Calculated properties

r2SCAN meta-GGA predicts that an O atom (bonded to 1 In, 1 Ga and 1 Zn; 2.88 Å from the defect) at interstitial H (charge +1; as a hydroxyl; nearest metals In at 2.5 Å, In at 2.7 Å, In at 2.7 Å, Ga at 2.7 Å and Ga at 2.8 Å) in amorphous form of InGaZnO4 (remark: not checked against measurements; a learned potential made the glass; without the cell's charged background, about 0.2 eV higher per unit of positive charge; with the core hole its sign may differ) has a ΔE_B(O 1s, initial state) with respect to the pristine-film O average of -0.16 eV and an initial-state chemical shift of the O 1s XPS binding energy from the same atom's defect-free value of 0.05 eV.